Computed values

When ordered Hg0.5Cd0.5O in Cm is calculated with DFT (r2SCAN), the enthalpy of formation is -0.84 eV/atom.
When LiAg2AlF6 in Fm-3m is calculated with DFT (r2SCAN), the enthalpy of formation is -2.68 eV/atom.
When TiNbCo2 in Fm-3m is calculated with DFT (r2SCAN), the enthalpy of formation is -0.25 eV/atom.
We ran DFT-PBE on Mn2ReN3 in P63/mmc and found that its enthalpy of formation is -0.15 eV/atom.
We ran r2SCANh on Li2PbGeS4 in I-42m and found that its enthalpy of formation is -0.97 eV/atom.
When Ta3SI7 in P3m1 is calculated with r2SCAN+rVV10, the enthalpy of formation is -0.66 eV/atom.
When Nb2VC2 in R3m is calculated with DFT (r2SCAN), the enthalpy of formation is -0.58 eV/atom.
We ran DFT (r2SCAN) on K2AgH3 in Cmce and found that its enthalpy of formation is -0.21 eV/atom.